Calculated properties

Q: What does r²SCAN give for Sn<sub>2</sub>GeO<sub>4</sub> in P4<sub>2</sub>/mbc?
A: The ρ is 6.03 g/cc, the energy above the convex hull of competing phases is 61 meV atom⁻¹ and the crystal binding energy relative to isolated atoms is 4.65 eV per atom.

Q: What does r²SCAN give for the (010) surface of GaCrO4 in Cmcm?
A: The surface energy σ is 0.43 J m⁻².

Q: What does r2SCAN+rVV10 give for MgZn<sub>2</sub>Be<sub>3</sub>Te<sub>6</sub> in I-42d?
A: The m*<sub>e</sub> along the lightest axis is 0.31 m0, the maximum directional electron effective mass is 8.55 m0, the interband spacing to the next-higher band at the electron band edge is 0.00 eV, the smallest splitting between the lowest and next conduction bands near the conduction band minimum is 0.00 eV, the absolute CBM offset between spin channels is 0.00 eV and the m<sub>h</sub>* along the lightest direction is 0.52 m0.

Q: What does an estimate of Ce³⁺'s light (r2SCAN+U ΔSCF and a learned potential's force constants) give for yttrium oxide bromide (YOBr) in P4/nmm?
A: The estimated Stokes shift of the Ce³⁺ emission is 0.15 eV and the estimated FWHM of each of the two Ce³⁺ emission bands at 300 K is 159 meV.

Q: What does r2SCAN+U+rVV10 give for an α-copper(II) metavanadate(101) slab in P-1?
A: The surface energy σ is 0.86 J m⁻².

Q: What does r²SCAN give for Rb2Rh2Cu4P5 in I4/mmm?
A: The net magnetization is 0.00 Bohr magnetons per atom.

Task: estimate the r2SCANh result for BaThAlP<sub>3</sub> in Pnma.
Answer: net magnetization 0.00 Bohr magnetons per atom

Task: estimate the r2SCAN+rVV10 result for Tl<sub>2</sub>HgCdInTa<sub>3</sub>O<sub>14</sub> in C2/c.
Answer: bulk modulus B 162 GPa

Q: What does GGA-PBEsol give for Ti2PbB2 in P-6m2?
A: The bulk modulus B is 154 GPa.

Q: What does r2SCAN+rVV10 give for Be<sub>18</sub>Zr<sub>19</sub>Te<sub>18</sub> in Amm2 (NSP calculation)?
A: The ΔE<sub>f</sub> is -0.70 eV per atom.

Q: What does r²SCAN give for a dilute In solute in YGa2 in P6/mmm?
A: The solution energy of In on the Y site is 1.31 eV, the Y-site substitutional solution enthalpy of In at solute saturation is 1.31 eV, the volume change per In atom substituting for Y is 3.1 Å³ and the solute–vacancy binding energy of In substituting for Y is 0.30 eV.

Task: estimate the HSE06 result for Hf<sub>4</sub>Ti<sub>11</sub>WO<sub>32</sub> in P1.
Answer: calculated fundamental gap including spin–orbit effects 1.17 eV, ρ 6.24 g/cc and energy above the convex hull of competing phases 58 meV atom⁻¹